NbVN2 (P3m1) was studied in PET-MAD-S 1.6 (machine-learned potential), where its average volume per atom equals 11.8 Å³/atom. Within SevenNet-l3i5 (machine-learned potential), K2MgH2F2 (I4/mmm) is found to have an average volume per atom of 16.8 Å³/atom.